Simulation summary

formula & symmetry & system & functional & remark & result \\
\hline
the second intermediate in the aqueous cleavage of the Ge-Ge bond of Ge(GeH3)(OH)2-GeH3 (a cluster model of germanium) by OH⁻ with N(CH3)4⁺ & - & 3 further explicit waters, etchant at 1 mol/L, its parts already together, associative path; at this point: with the bond broken and a new group on the center & B3LYP-D4/C-PCM & - & Ge-Ge distance (bond to the leaving group) 4.365 Å \\
Re$_{2}$C & No. 194 & - & RPBE & not checked against measurements & ballistic conductance per area (across the (0001) plane) 0.897 ×10¹⁵ S/m²; ballistic conductance per area (across the (10-10) plane) 0.501 ×10¹⁵ S/m²; ballistic conductance per area (across the (11-20) plane) 0.497 ×10¹⁵ S/m²; ballistic conductance per area (across the (10-11) plane) 0.561 ×10¹⁵ S/m²; ballistic conductance per area (mean over all planes) 0.678 ×10¹⁵ S/m² \\
clean α-Al$_{2}$O$_{3}$(0001) surface & - & surface Al atom (bonded to 6 O; 0.7 Å below the adsorbate-free surface's top heavy atom) beside reacted HCOOH (split into CHO2 (on Al) and H (on O)), 0.73 nm⁻² coverage & PBEsol ΔSCF on r2SCAN+rVV10 geometries & its calibration, in a metal, may not carry over; other products may be lower & core-level Al 2p3/2 binding energy (from the vacuum level of the adsorbate-free surface, calibrated to one measured line) 78.56 eV \\
amorphous InGaZnO$_{4}$ & - & O atom (bonded to 2 In and 2 Ga; 3.26 Å from the defect) at interstitial H (charge -1; as a hydroxyl; nearest metals Ga at 2.3 Å, In at 2.8 Å, In at 2.9 Å, In at 3.2 Å and In at 3.3 Å) & HSE06 on r2SCAN geometries & such values missed their lab check; a learned potential made the glass; it may ionize in a larger cell; metals trap two of the electrons, and in HSE06 such forms are almost never as stable as charge +1 & quadrupole coupling C_Q of ¹⁷O 2.57 MHz \\